At the PBE0 level, Ba23Sr6CuO30 (P1, #1) (remark: the magnetic order is undecided) shows a largest atomic moment of 0.68 μB and a magnetisation of 0.01 T.
At the r2SCAN+rVV10 level, Ru4ZnGa2Sn (P4/mmm, #123) (remark: the magnetic order is undecided) shows a largest atomic moment of 0.21 μB, a magnetisation of 0.09 T, a size of the spin polarisation at Fermi level of 23 % and a lead of parallel spins over the best other order of 2 meV per magnetic atom.